Calculated properties

tetragonal GaAu2Ti in P4/mmm, #123 / DFT-LDA / magnetization M 0.07 μ_B/atom
Rh3Co4 in R-3m, (11-20) surface, 5.2 Å film / r2SCAN meta-GGA / magnetization M 1.61 μ_B/atom
MnAlSi in P4/nmm, (001) surface, 5.7 Å film / r2SCAN meta-GGA (remark: doubtful) / magnetization M 1.22 μ_B/atom
tetragonal CoIr2Ru in P4/mmm, #123 / HSE06 hybrid DFT (remark: doubtful) / magnetization M 0.55 μ_B/atom
tetragonal Ga3Ni2Mn (110) in P4/mmm, #123, 7.7 Å slab / r2SCAN meta-GGA / magnetization M 0.53 μ_B/atom
FePd2Zn, (110) film, about 8 Å thick, with Ga for the outermost Zn / vdW-DF-cx / magnetization M 0.83 μ_B/atom
Mn3Sn2, (10-11) film, about 9 Å thick, with Pb for the outermost Sn / DFT (PBEsol) (remark: doubtful) / magnetization M 0.14 μ_B/atom
tetragonal Mn2YSi2 in I4/mmm, #139 / vdW-DF-C09 / magnetization M 0.67 μ_B/atom
hexagonal Hg2U (11-20) in P6/mmm, #191, 5.1 Å slab / optB86b-vdW+SOC (remark: doubtful: differences from other cells or methods may come from unequal k-meshes, smearings or other settings) / magnetization M 1.09 μ_B/atom
CoAgCu5 in R3m / DFT-LDA / magnetization M 0.21 μ_B/atom
Co in P6/mmm, (10-10) surface, 11.2 Å film / DFT (PBEsol) / magnetization M 1.69 μ_B/atom
AlMn2Si, film with its surfaces parallel to the (100) planes, ~8 Å thick, indexed on the ordered crystal's axes, outermost Al replaced by In / r2SCAN meta-GGA / magnetization M 1.45 μ_B/atom
cubic Co2NbMg (110) in Fm-3m, #225, 10.6 Å slab / HSE06 hybrid DFT / magnetization M 0.53 μ_B/atom
Ti3TaMn2 in P4/mmm, (101) surface, 11.3 Å film / r2SCAN meta-GGA / magnetization M 0.24 μ_B/atom
tetragonal PtCo2W in I-4m2, #119 / DFT-LDA / magnetization M 0.30 μ_B/atom
tetragonal FeMnTa2 (110) in P4/mmm, #123, 8.6 Å slab / MGGAC / magnetization M 0.57 μ_B/atom
Ru2Co in P-6m2, (11-20) surface, 7.9 Å film / DFT (PBEsol) / magnetization M 0.54 μ_B/atom
trigonal AgCo in P-3m1, #164 / HSE06 hybrid DFT / magnetization M 1.03 μ_B/atom
rhombohedral Co5Rh2 in R-3m, #166 / r2SCAN meta-GGA / magnetization M 1.58 μ_B/atom
tetragonal FeCrRe8Si6 in I-42m, #121 / DFT (PBEsol) / magnetization M 0.14 μ_B/atom
cubic RhVSb (110) in F-43m, #216, 6.4 Å slab / DFT (PBEsol) / magnetization M 0.33 μ_B/atom
rhombohedral Co2Fe2Ge in R-3m, #166 / r2SCAN meta-GGA / magnetization M 1.73 μ_B/atom
tetragonal Cu3AgRhNi in I4/mmm, #139 / r2SCAN meta-GGA / magnetization M 0.24 μ_B/atom
orthorhombic Pd7Fe2 in Fmmm, #69 / optPBE-vdW / magnetization M 0.96 μ_B/atom